First-principles data

Zn4SSeTe2 (I-42m) | DFT-PBEsol | me*: 0.10 m_0
In5Ga3Se7S (P3m1) | r2SCAN-L | me*: 0.19 m_0